Simulation summary

CrLi$_3$NaO$_5$ [#2]
functional: r2SCAN meta-GGA
net magnetization: 0.00 μ_B/atom